Formula	Space group	Theory	Result
triclinic ordered YGa₁.₅Al₁.₅B₄O₁₂	P1, triclinic	r²SCAN	Al 3p orbital occupancy per atom 0.7; occupied Al 3p band centre relative to the VBM -4.50 eV; B 2p orbital occupancy per atom 1.0; occupied B 2p band centre relative to the VBM -4.66 eV; O 2p orbital occupancy per atom 5.0; occupied O 2p band centre relative to the VBM -2.95 eV
orthorhombic CaFeN₃	Pmma, orthorhombic	r²SCAN	D_calc 3.33 g cm⁻³